DFT-r2SCAN gives a Zn atom (bonded to 4 O; 3.83 Å from the defect) at an O vacancy (charge 0; the missing O was bonded to 4 Zn; nearest metals Zn at 1.6 Å, Zn at 1.8 Å, Zn at 1.8 Å, Zn at 2.2 Å and Zn at 2.7 Å) in amorphous In-Zn oxide (In:Zn = 1:5) (remark: not checked against measurements; a learned potential made the glass; it may ionize in a larger cell; with the core hole its sign may differ) a Zn 1s XPS binding energy shift (initial-state approximation) referenced to the mean of all Zn sites in the defect-free film of 0.06 eV and a defect-induced initial-state shift in the Zn 1s binding energy of the same atom of 0.10 eV. DFT-r2SCAN gives a Zn atom (bonded to 4 O; 3.38 Å from the defect) at an O vacancy with one H 3.2 Å away (charge -1; as H on metal; the missing O was bonded to 4 Zn; the metals nearest to the vacant site are Zn at 1.5 Å, Zn at 1.6 Å, Zn at 2.0 Å, Zn at 2.7 Å and Zn at 3.2 Å) in amorphous In-Zn-O with In:Zn = 1:3 (remark: not checked against measurements; a learned potential made the glass; it may ionize in a larger cell; metals trap two of the electrons, and in HSE06 such forms are almost never as stable as charge +1; without the cell's charged background, about 0.2 eV higher per unit of positive charge; with the core hole its sign may differ) a Zn 1s XPS binding energy shift (initial-state approximation) referenced to the mean of all Zn sites in the defect-free film of 0.19 eV and a defect-induced initial-state shift in the Zn 1s binding energy of the same atom of -0.22 eV.